Formula  Case  Functional  Remark  Result
Cu(100) (clean surface)  ordered monolayer of the thiol C2H6S (R-SH → RS* + ½ H2, R = ethyl), 2-molecule cell, 5.26 molecules/nm²  rev-vdW-DF2  this kind of calculation missed its lab check; without the metal adatoms that real thiolates bind; such changes were mostly too negative  work function difference (coated minus uncoated) -1.95 eV
bare Mo(110)  ordered monolayer of the carboxylic acid C12H24O3 (R-COOH → RCOO* + ½ H2, R = 11-hydroxyundecyl), 4.09 molecules per nm², 2 per cell  r2SCAN+rVV10 on rev-vdW-DF2 geometries  this kind of calculation missed its lab check; such changes were mostly too negative; a carboxylate has bent over, and binds through its carbon too  work function difference (coated minus uncoated) -1.37 eV
clean α-Al2O3(0001) surface  ordered monolayer of the amine C8H19N (R-NH2 → RNH2*, R = octyl), 1-molecule cell, 2.56 molecules/nm²  optB88-vdW on rev-vdW-DF2 geometries  this kind of calculation missed its lab check; such changes were mostly too negative  change in work function after coating, taken as the vacuum-level step with band bending neglected -1.84 eV
clean monoclinic HfO2(001)  ordered monolayer of the thiol C18H38S (R-SH → RS* + H*, R = octadecyl, H* on a surface anion), 2-molecule cell, 2.53 molecules/nm²  r2SCAN+rVV10 on rev-vdW-DF2 geometries  this kind of calculation missed its lab check; such changes were mostly too negative; includes a rearrangement of the surface  change in work function after coating, taken as the vacuum-level step with band bending neglected -0.59 eV